Task: estimate the r2SCAN+rVV10 result for Hf0.5Zr0.5O2 in the tetragonal P42/nmc structure with Mg replacing 3.12% of the cations, charge-balanced by vacancies on 1.56% of the O sites (lattice-matched to the polar phase's (111) plane under +2% biaxial strain, own minimum-energy orientation, cation disorder from a single Zr16Hf15MgO63 SQS) (remark: this method missed its lab check; the tetragonal cell is distorted, and is tetragonal only on average).
Answer: energy relative to the polar Pca21 film 14.1 meV per formula unit

Q: What does DFT-r2SCAN give for antipolar o-HfO2 (Pbca) with 6.25% Al cation substitution compensated by 1.56% vacancies on the O sublattice (lattice-matched to the polar phase's (001) plane under 0% biaxial strain, own minimum-energy orientation, cation disorder from a single Hf30Al2O63 SQS) (remark: not checked against measurements)?
A: The energy relative to the polar Pca21 film is 5.4 meV per formula unit.

Q: What does r2SCAN+rVV10 give for Hf0.5Zr0.5O2 in the tetragonal P42/nmc structure with Ca replacing 3.12% of the cations, charge-balanced by vacancies on 1.56% of the O sites (lattice-matched to the polar phase's (001) plane under -1% biaxial strain, own minimum-energy orientation, cation disorder from a single Zr16Hf15CaO63 SQS) (remark: this method missed its lab check)?
A: The energy relative to the polar Pca21 film is 36.6 meV per formula unit.

Task: estimate the DFT-PBEsol result for ZrO2 in the tetragonal P42/nmc structure with Ca replacing 3.12% of the cations, charge-balanced by vacancies on 1.56% of the O sites (lattice-matched to the polar phase's (111) plane under -2% biaxial strain, own minimum-energy orientation, cation disorder from a single Zr31CaO63 SQS) (remark: the same calculation in r2SCAN+rVV10 missed its lab check).
Answer: energy relative to the polar Pca21 film -7.9 meV per formula unit

Task: estimate the HSE06 on r2SCAN+rVV10 geometries result for polar orthorhombic (Pca21) Hf0.5Zr0.5O2 with Gd on 6.25% of the cation sites and compensating vacancies on 1.56% of the O sites (clamped to the polar phase's (111) plane at 0% biaxial strain, in its own lowest orientation, one quasi-random Hf15Zr15Gd2O63 cell) (remark: not checked against measurements).
Answer: energy relative to the polar Pca21 film 0.0 meV per formula unit

Task: estimate the DFT-PBEsol result for P42/nmc tetragonal ZrO2 containing 6.25% yttrium and 6.25% tantalum on the metal sites (lattice-matched to the polar phase's (001) plane under 0% biaxial strain, own minimum-energy orientation, cation disorder from a single Zr28Y2Ta2O64 SQS) (remark: the same calculation in r2SCAN+rVV10 missed its lab check).
Answer: energy relative to the polar Pca21 film 24.0 meV per formula unit

Q: What does r2SCAN+rVV10 give for tetragonal (P42/nmc) ZrO2 doped with 6.25 at.% Ge (cation basis) (lattice-matched to the polar phase's (111) plane under +1% biaxial strain, own minimum-energy orientation, cation disorder from a single Zr30Ge2O64 SQS) (remark: this method missed its lab check)?
A: The energy relative to the polar Pca21 film is -15.6 meV per formula unit.

Q: What does DFT-PBEsol give for monoclinic Hf0.5Zr0.5O2 (P21/c) (lattice-matched to the polar phase's (001) plane under -2% biaxial strain, own minimum-energy orientation, cation disorder from a single Hf16Zr16O64 SQS) (remark: not checked against measurements)?
A: The energy relative to the polar Pca21 film is -46.8 meV per formula unit.

Task: estimate the DFT-PBEsol result for Hf0.5Zr0.5O2:La (Pca2₁, 6.25% cation-site substitution, 1.56% of O sites vacant for charge balance) (lattice-matched to the polar phase's (111) plane under +3% biaxial strain, own minimum-energy orientation, cation disorder from a single Hf15Zr15La2O63 SQS) (remark: not checked against measurements).
Answer: energy relative to the polar Pca21 film 0.0 meV per formula unit

Task: estimate the DFT-PBEsol result for monoclinic (P21/c) HfO2 with Si on 6.25% of the cation sites (clamped to the polar phase's (001) plane at 0% biaxial strain, in its own lowest orientation, one quasi-random Hf30Si2O64 cell) (remark: not checked against measurements).
Answer: energy relative to the polar Pca21 film -28.5 meV per formula unit

Task: estimate the r2SCAN+rVV10 result for Mg-doped monoclinic ZrO2 (P21/c) with Mg on 3.12% of cation sites and charge-compensating vacancies on 1.56% of O sites (lattice-matched to the polar phase's (001) plane under -3% biaxial strain, own minimum-energy orientation, cation disorder from a single Zr31MgO63 SQS) (remark: not checked against measurements).
Answer: energy relative to the polar Pca21 film -22.3 meV per formula unit

Task: estimate the HSE06 on r2SCAN+rVV10 geometries result for polar Pca2₁ orthorhombic HfO2 (-3% biaxial strain relative to the polar phase's (001) plane, lowest-energy orientation for this phase) (remark: not checked against measurements).
Answer: energy relative to the polar Pca21 film -77.4 meV per formula unit

Q: What does DFT-r2SCAN give for polar Pca2₁ orthorhombic ZrO2 (0% biaxial strain relative to the polar phase's (111) plane, lowest-energy orientation for this phase) (remark: not checked against measurements)?
A: The energy relative to the polar Pca21 film is 0.0 meV per formula unit.

Q: What does DFT-r2SCAN give for Ge-substituted Pca2₁ Hf0.5Zr0.5O2, 6.25% of cation sites (lattice-matched to the polar phase's (111) plane under 0% biaxial strain, own minimum-energy orientation, cation disorder from a single Hf15Zr15Ge2O64 SQS) (remark: not checked against measurements)?
A: The energy relative to the polar Pca21 film is 0.0 meV per formula unit.

Task: estimate the r2SCAN+rVV10 result for antipolar orthorhombic (Pbca) HfO2 with Ce on 6.25% of the cation sites (clamped to the polar phase's (001) plane at 0% biaxial strain, in its own lowest orientation, one quasi-random Hf30Ce2O64 cell) (remark: not checked against measurements).
Answer: energy relative to the polar Pca21 film -13.4 meV per formula unit

Q: What does r2SCAN+rVV10 give for monoclinic (P21/c) ZrO2 with Ba on 3.12% of the cation sites and compensating vacancies on 1.56% of the O sites (clamped to the polar phase's (001) plane at -3% biaxial strain, in its own lowest orientation, one quasi-random Zr31BaO63 cell) (remark: not checked against measurements)?
A: The energy relative to the polar Pca21 film is -13.0 meV per formula unit.

Q: What does HSE06 on r2SCAN+rVV10 geometries give for Hf0.5Zr0.5O2 with the monoclinic P21/c structure and 6.25% cationic substitution by Ti (lattice-matched to the polar phase's (001) plane under -3% biaxial strain, own minimum-energy orientation, cation disorder from a single Hf15Zr15Ti2O64 SQS) (remark: not checked against measurements)?
A: The energy relative to the polar Pca21 film is -60.2 meV per formula unit.

Q: What does HSE06 on r2SCAN+rVV10 geometries give for antipolar o-ZrO2 (Pbca) with 6.25% Al cation substitution compensated by 1.56% vacancies on the O sublattice (lattice-matched to the polar phase's (001) plane under -3% biaxial strain, own minimum-energy orientation, cation disorder from a single Zr30Al2O63 SQS) (remark: not checked against measurements)?
A: The energy relative to the polar Pca21 film is -46.4 meV per formula unit.

Q: What does r2SCAN+rVV10 give for ZrO2 in the tetragonal P42/nmc structure with Gd replacing 6.25% of the cations, charge-balanced by vacancies on 1.56% of the O sites (lattice-matched to the polar phase's (111) plane under -2% biaxial strain, own minimum-energy orientation, cation disorder from a single Zr30Gd2O63 SQS) (remark: this method missed its lab check; the polar phase is strongly distorted)?
A: The energy relative to the polar Pca21 film is -13.3 meV per formula unit.

Task: estimate the DFT (LDA) result for monoclinic (P21/c) Hf0.5Zr0.5O2 with Y on 6.25% of the cation sites and compensating vacancies on 1.56% of the O sites (clamped to the polar phase's (001) plane at +2% biaxial strain, in its own lowest orientation, one quasi-random Hf15Zr15Y2O63 cell) (remark: not checked against measurements).
Answer: energy relative to the polar Pca21 film -65.3 meV per formula unit

Q: What does HSE06 on r2SCAN+rVV10 geometries give for non-polar orthorhombic (Pbcn) HfO2 with Mg on 3.12% of the cation sites and compensating vacancies on 1.56% of the O sites (clamped to the polar phase's (111) plane at +3% biaxial strain, in its own lowest orientation, one quasi-random Hf31MgO63 cell) (remark: not checked against measurements)?
A: The energy relative to the polar Pca21 film is -13.9 meV per formula unit.

Q: What does r2SCAN+rVV10 give for polar orthorhombic (Pca21) ZrO2 with Y on 6.25% of the cation sites and compensating vacancies on 1.56% of the O sites (clamped to the polar phase's (001) plane at +3% biaxial strain, in its own lowest orientation, one quasi-random Zr30Y2O63 cell) (remark: not checked against measurements)?
A: The energy relative to the polar Pca21 film is -23.7 meV per formula unit.

Task: estimate the DFT-PBEsol result for HfO2 in the tetragonal P42/nmc structure with Sr replacing 3.12% of the cations, charge-balanced by vacancies on 1.56% of the O sites (lattice-matched to the polar phase's (111) plane under +2% biaxial strain, own minimum-energy orientation, cation disorder from a single Hf31SrO63 SQS) (remark: the same calculation in r2SCAN+rVV10 missed its lab check; the tetragonal cell is distorted, and is tetragonal only on average).
Answer: energy relative to the polar Pca21 film 15.9 meV per formula unit

Q: What does DFT (LDA) give for ZrO2 in the tetragonal P42/nmc structure with Sr replacing 3.12% of the cations, charge-balanced by vacancies on 1.56% of the O sites (lattice-matched to the polar phase's (111) plane under -3% biaxial strain, own minimum-energy orientation, cation disorder from a single Zr31SrO63 SQS) (remark: the same calculation in r2SCAN+rVV10 missed its lab check; the tetragonal cell is distorted, and is tetragonal only on average)?
A: The energy relative to the polar Pca21 film is -47.5 meV per formula unit.

Task: estimate the DFT-r2SCAN result for antipolar o-HfO2 (Pbca) with 3.12% Ca cation substitution compensated by 1.56% vacancies on the O sublattice (lattice-matched to the polar phase's (001) plane under -2% biaxial strain, own minimum-energy orientation, cation disorder from a single Hf31CaO63 SQS) (remark: not checked against measurements).
Answer: energy relative to the polar Pca21 film -45.3 meV per formula unit

Q: What does DFT-PBEsol give for silicon-doped ZrO2, antipolar orthorhombic phase (Pbca), dopant concentration 6.25% of cation sites (lattice-matched to the polar phase's (111) plane under +1% biaxial strain, own minimum-energy orientation, cation disorder from a single Zr30Si2O64 SQS) (remark: not checked against measurements; the polar phase is strongly distorted)?
A: The energy relative to the polar Pca21 film is 38.6 meV per formula unit.

Task: estimate the DFT-r2SCAN result for Ce-substituted Pca2₁ Hf0.5Zr0.5O2, 6.25% of cation sites (lattice-matched to the polar phase's (111) plane under 0% biaxial strain, own minimum-energy orientation, cation disorder from a single Hf15Zr15Ce2O64 SQS) (remark: not checked against measurements).
Answer: energy relative to the polar Pca21 film 0.0 meV per formula unit

Q: What does HSE06 on r2SCAN+rVV10 geometries give for Ti-substituted Pca2₁ ZrO2, 6.25% of cation sites (lattice-matched to the polar phase's (111) plane under -2% biaxial strain, own minimum-energy orientation, cation disorder from a single Zr30Ti2O64 SQS) (remark: not checked against measurements)?
A: The energy relative to the polar Pca21 film is -0.4 meV per formula unit.

Q: What does r2SCAN+rVV10 give for Ba-doped monoclinic HfO2 (P21/c) with Ba on 3.12% of cation sites and charge-compensating vacancies on 1.56% of O sites (lattice-matched to the polar phase's (001) plane under -2% biaxial strain, own minimum-energy orientation, cation disorder from a single Hf31BaO63 SQS) (remark: not checked against measurements)?
A: The energy relative to the polar Pca21 film is -20.9 meV per formula unit.

Q: What does DFT (LDA) give for antipolar o-Hf0.5Zr0.5O2 (Pbca) with 6.25% Sc cation substitution compensated by 1.56% vacancies on the O sublattice (lattice-matched to the polar phase's (001) plane under +1% biaxial strain, own minimum-energy orientation, cation disorder from a single Hf15Zr15Sc2O63 SQS) (remark: not checked against measurements)?
A: The energy relative to the polar Pca21 film is -17.7 meV per formula unit.

Q: What does HSE06 on r2SCAN+rVV10 geometries give for antipolar o-Hf0.5Zr0.5O2 (Pbca) with 6.25% Al cation substitution compensated by 1.56% vacancies on the O sublattice (lattice-matched to the polar phase's (111) plane under +1% biaxial strain, own minimum-energy orientation, cation disorder from a single Hf15Zr15Al2O63 SQS) (remark: not checked against measurements)?
A: The energy relative to the polar Pca21 film is 8.8 meV per formula unit.